DFT results

At the LDA level, Al3CuRu2 (space group No. 65) shows a lowest optical phonon at the zone centre (negative if imaginary) of 140.0 cm⁻¹.